DFT results

Task: estimate the DFT-PBE result for TiCoSi (Pnma, no. 62) (-1.5% uniaxial strain along [010]) (remark: doubtful: the average over energy may be far from the value at the Fermi level itself, and can even change the other way).
Answer: electronic density of states near the Fermi level (within about 0.4 eV) 0.790 states/eV per atom

Q: What does PBE+D3(BJ) give for W3VS7Se (P3m1)?
A: The electronic density of states near the Fermi level (within about 0.4 eV) is 0.180 states/eV per atom, the spin polarisation near the Fermi level is -21.95 % and the maximum local spin moment is 0.667 Bohr magnetons.

Q: What does DFT-PBE give for VO2 (Pmc21) (at 3 GPa) (remark: not the ground state; doubtful: the cells may differ in a second way, such as a distortion that only some of them made, so their differences needn't come from the stated change)?
A: The electronic density of states near the Fermi level (within about 0.4 eV) is 0.706 states/eV per atom, the spin polarisation near the Fermi level is 5.58 % and the maximum local spin moment is 0.718 Bohr magnetons.

Task: estimate the DFT (r2SCAN) result for MoFe2Al (I4/mmm, no. 139) (-3% biaxial strain in the (001) plane).
Answer: electronic density of states near the Fermi level (within about 0.4 eV) 0.578 states/eV per atom, maximum local spin moment 2.240 Bohr magnetons, strain energy Es 20.42 meV atom⁻¹ and average in-plane stress (tensile positive) -7.347 GPa

Task: estimate the DFT (r2SCAN) result for NbWTi2O8 (Pm, no. 6) (-0.5% biaxial strain in the (001) plane).
Answer: electronic density of states near the Fermi level (within about 0.4 eV) 0.402 states/eV per atom, strain energy Es 0.459 meV atom⁻¹ and average in-plane stress (tensile positive) -1.459 GPa

Q: What does DFT (LDA) give for NbSeS (P-3m1, no. 164)?
A: The electronic density of states near the Fermi level (within about 0.4 eV) is 0.728 states/eV per atom.

Q: What does PW91 give for LuBa2Cu3O6 (P4/mmm, no. 123) (+1.6% uniaxial strain along [001]) (remark: doubtful)?
A: The electronic density of states near the Fermi level (within about 0.4 eV) is 0.270 states/eV per atom.

Q: What does SCAN give for Ti3VO8 (C2/m) (remark: doubtful)?
A: The electronic density of states near the Fermi level (within about 0.4 eV) is 0.268 states/eV per atom and the spin polarisation near the Fermi level is 98.96 %.